Calculated properties

compound, system, method, remark, result
TS for the gas-phase reaction of HCl with Si(NH2)4 to give NH3 and SiCl(NH2)3, "singlet path, step 2 of 2; second reactant: a molecular model of an amino group; surface modeled: silicon nitride", ωB97X-D3(BJ), "another of the model's groups binds in the highest saddle, which may lie too low", Cl-H distance (additional bond between the two reactants) 2.16 Å; Cl-H Mayer bond order (additional bond between the two reactants) 0.14; total Hirshfeld charge on the first reactant's atoms -0.27 e
reactant complex of the gas-phase oxidative addition Ir(hfac)(CO) + HCl → IrH(hfac)Cl(CO), singlet; hfac: hexafluoroacetylacetonate, ωB97X-D3(BJ), -, Cl-H distance (bond that the reaction breaks) 1.29 Å; Cl-H Mayer bond order (bond that the reaction breaks) 0.93; Ir-Cl distance (bond that the reaction forms) 2.35 Å; Ir-Cl Mayer bond order (bond that the reaction forms) 0.52; Ir-H distance (bond that the reaction forms) 2.80 Å; Ir-H Mayer bond order (bond that the reaction forms) 0.00